Computed values

Within r2SCAN with independent particles and r2SCAN's gap, at long wavelengths, rock-salt CsF (using the r²SCAN-relaxed structure) is found to have a refractive index of 1.56 and a birefringence of 0.000. As measured, it has a refractive index of 1.48 (emission peak 390 nm).

hexagonal perovskite Ba3MgSb2O9 was studied in HSE06+D3 (remark: of the electrons alone, at long wavelengths), where its refractive index equals 1.89 and its birefringence equals 0.0256.